SiTeO4 (space group Cmmm), at a pressure of 10 GPa by HSE06@PBE → calculated direct band gap 1.637 eV
Fe3PdPt3Ni5 (space group Pmmm) by EAM (force field) (remark: doubtful: it relaxed to a cell whose proportions differ from the given one's by over 8%) → VRH shear modulus G 48.06 GPa, polycrystalline Young's modulus (Hill) 132.2 GPa, Poisson's ratio (Voigt–Reuss–Hill average) 0.375, longitudinal acoustic velocity (polycrystalline average) 4.276 km/s, transverse elastic wave velocity in the polycrystal 1.911 km/s, Debye temperature from elastic wave velocities 279.4 K